| Compound | Case | Theory | Remark | Result |
|---|---|---|---|---|
| a-InGaZnO (In:Ga:Zn = 2:1:1) | O atom (bonded to 3 In and 1 Ga at 1.94 to 2.33 Å), defect-free quenched configuration #2 | LAK on r2SCAN geometries | such values missed their lab check; a learned potential made the glass | nuclear quadrupole coupling constant C_Q of ¹⁷O -1.27 MHz |
| a-InGaZnO4 (cooling rate 3 K/ps) | O atom (of a hydroxyl; neighbours Ga at 1.92 Å (which has 5 O), In at 2.18 Å (5 O); H at 0.971 Å; 0.97 Å from the defect) at interstitial H (charge -1; as a hydroxyl; nearest metals Ga at 2.4 Å, In at 2.7 Å, Ga at 2.7 Å, In at 2.9 Å and Ga at 3.2 Å) | LAK on r2SCAN geometries | such values missed their lab check; a learned potential made the glass; it may ionize in a larger cell; metals trap two of the electrons, and in HSE06 such forms are almost never as stable as charge +1; the sign means little, as η is near 1 | nuclear quadrupole coupling constant C_Q of ¹⁷O 6.77 MHz; quadrupole asymmetry parameter η 0.94 |
| a-InGaZnO (In:Ga:Zn = 2:2:1) | O atom (bonded to 3 In; 3.95 Å from the defect) at interstitial H (charge -1; as H on metal; nearest metals In at 1.8 Å, In at 2.0 Å, Ga at 2.8 Å, In at 3.1 Å and Zn at 3.2 Å) | LAK on r2SCAN geometries | such values missed their lab check; a learned potential made the glass; usually not the lowest form at this charge | nuclear quadrupole coupling constant C_Q of ¹⁷O 4.28 MHz |
| a-InGaZnO (In:Ga:Zn = 1:1:2) | O atom (bonded to 2 In and 2 Zn; 2.51 Å from the defect) at an O vacancy (charge +2; the missing O was bonded to 1 In and 3 Zn; nearest metals Zn at 2.0 Å, Zn at 2.0 Å, Zn at 2.3 Å, In at 2.4 Å and In at 3.3 Å) | DFT-r2SCAN | such values missed their lab check; a learned potential made the glass; includes a lasting rearrangement of the glass | nuclear quadrupole coupling constant C_Q of ¹⁷O 1.99 MHz; quadrupole asymmetry parameter η 0.71 |
| amorphous In-Ga-Zn oxide (In:Ga:Zn = 1:3:2) | O atom (neighbours Ga at 1.81 Å (which has 4 O), In at 2.11 Å (5 O), In at 2.34 Å (5 O); 2.06 Å from the defect) at an O vacancy (charge +2; the missing O was bonded to 1 In, 1 Ga and 1 Zn; nearest metals Zn at 1.7 Å, Ga at 2.0 Å, In at 2.3 Å, Ga at 2.6 Å and Ga at 2.8 Å) | LAK on r2SCAN geometries | such values missed their lab check; a learned potential made the glass | nuclear quadrupole coupling constant C_Q of ¹⁷O 5.89 MHz; quadrupole asymmetry parameter η 0.42 |
| amorphous In-Ga-Zn oxide (In:Ga:Zn = 1:3:6) | O atom (bonded to 2 In and 1 Zn; 3.27 Å from the defect) at an O vacancy holding two H (charge 0; as two H on metals; the missing O was bonded to 1 In, 1 Ga and 1 Zn; nearest metals Ga at 2.2 Å, Zn at 2.2 Å, In at 2.3 Å, Zn at 3.3 Å and Zn at 3.5 Å) | HSE06 on r2SCAN geometries | such values missed their lab check; a learned potential made the glass | nuclear quadrupole coupling constant C_Q of ¹⁷O 4.62 MHz |
| a-InGaZnO (In:Ga:Zn = 5:1:6) | O atom (bonded to 3 In and 1 Zn at 1.94 to 2.20 Å), defect-free quenched configuration #1 | HSE06 on r2SCAN geometries | such values missed their lab check; a learned potential made the glass | nuclear quadrupole coupling constant C_Q of ¹⁷O 2.95 MHz |
| a-InGaZnO (In:Ga:Zn = 4:2:3) | O atom (bonded to 2 In, 1 Ga and 1 Zn at 1.85 to 2.21 Å), defect-free quenched configuration #5 | LAK on r2SCAN geometries | such values missed their lab check; a learned potential made the glass | nuclear quadrupole coupling constant C_Q of ¹⁷O 2.39 MHz |
| amorphous Ga2O3 | O atom (bonded to 3 Ga; 3.77 Å from the defect) at interstitial H (charge +1; as a hydroxyl; nearest metals Ga at 2.4 Å, Ga at 2.6 Å, Ga at 2.6 Å, Ga at 3.1 Å and Ga at 3.4 Å) | HSE06 on r2SCAN geometries | such values missed their lab check; a learned potential made the glass; includes a lasting rearrangement of the glass | nuclear quadrupole coupling constant C_Q of ¹⁷O 6.01 MHz |
| amorphous Ga-Zn oxide (Ga:Zn = 1:2) | O atom (bonded to 2 Ga and 1 Zn; 2.57 Å from the defect) at interstitial H (charge +1; as a hydroxyl; nearest metals Ga at 2.4 Å, Zn at 2.5 Å, Zn at 2.6 Å, Ga at 2.8 Å and Zn at 3.1 Å) | DFT-r2SCAN | such values missed their lab check; a learned potential made the glass | nuclear quadrupole coupling constant C_Q of ¹⁷O 5.24 MHz; quadrupole asymmetry parameter η 0.30 |
| a-GaZnO (Ga:Zn = 1:5) | O atom (bonded to 1 Ga and 2 Zn at 1.79 to 1.91 Å), defect-free quenched configuration #1 | DFT-r2SCAN | such values missed their lab check; a learned potential made the glass | nuclear quadrupole coupling constant C_Q of ¹⁷O 3.55 MHz; quadrupole asymmetry parameter η 0.65 |
| a-InGaZnO (In:Ga:Zn = 10:1:1) | O atom (bonded to 3 In and 1 Ga; 3.48 Å from the defect) at an O vacancy (charge 0; the missing O was bonded to 3 In; nearest metals In at 1.9 Å, In at 2.0 Å, In at 2.3 Å, In at 3.5 Å and In at 3.8 Å) | LAK on r2SCAN geometries | such values missed their lab check; a learned potential made the glass; it may ionize in a larger cell; the sign means little, as η is near 1 | nuclear quadrupole coupling constant C_Q of ¹⁷O -1.71 MHz |